First-principles data

sX-LDA gives Ga2Se2S [Cm] (remark: doubtful: it includes the strain energy of another functional's geometry) an energy of mixing from Ga2S3 and Ga2Se3 in the Cmc21 structure of 9.788 meV/atom.